Computed values

compound & symmetry & method & result \\
\hline
YAgF4 & P4/mmm & HSE06 hybrid DFT & theoretical lowest direct bandgap 4.80 eV; theoretical band gap with SOC 4.64 eV; theoretical minimum direct band gap with spin-orbit coupling 4.64 eV \\
Co2HAsO6 & P1 & r2SCAN+U shifted to the HSE06 gap & long-wavelength refractive index 2.26; optical permittivity ε_opt 5.10; refractive index n (λ = 589 nm) 2.46; long-wavelength birefringence 0.196; refractive-index anisotropy at 589 nm 0.340; photon energy hν at the 1 per micron onset of direct absorption 2.58 eV \\
Ce2BiCuS5 & Pnma & r2SCAN meta-GGA & magnitude of ms(Ce) with SOC 0.98 Bohr magnetons; total spin magnetic moment with spin-orbit coupling 1.98 μB per formula unit \\
ScYCTe & P6_3mc & r2SCAN meta-GGA & imaginary part of the interband dielectric function at 3 eV 7.4; imaginary part of the interband dielectric function at 5 eV 8.8 \\
FeSbSe & Pmn2_1 & r2SCAN meta-GGA & total magnetic moment per atom 0.00 μB per atom \\
YPSe3S & P-1 & r2SCAN+rVV10 & mh* (12° from b*) 0.64 m_e; hole eff. mass (21° from [101]) 2.0 m_e; hole effective mass at 22° from the normal to the bc plane 35 m_e \\
La2Pd5Au5 & Pmmm & r2SCAN meta-GGA & color coordinate L* 82; CIELAB a* 0.00; CIELAB b* 2; metric chroma C*ab 2 \\
CuRh3Ca2 & R-3m & r2SCAN meta-GGA & N_3d(EF) of Ca in states/(eV·Ca atom) 0.11; N_4d(EF) of Rh in states/(eV·Rh atom) 1.05; N_3d(EF) of Cu in states/(eV·Cu atom) 0.18 \\
UCm2N4 & Pbam & r2SCAN meta-GGA & formation energy from the elements -1.66 eV per atom \\
C22H24N6O12Zn2 & P-1 & r2SCAN+rVV10 & avg. Bader vol. (N) 12.1 Å³; avg. Bader vol. (H) 4.2 Å³; avg. Bader vol. (Zn) 9.8 Å³; avg. Bader vol. (C) 8.8 Å³; avg. Bader vol. (O) 16.6 Å³ \\
IrRhSc4 & C2/c & r2SCAN meta-GGA & DOS at EF 0.87 per eV per atom \\
Ca3Pd8Bi & R3m & r2SCAN meta-GGA & average Bader charge of Ca 1.39 e; average Bader charge of Pd -0.54 e; average Bader charge of Bi 0.18 e \\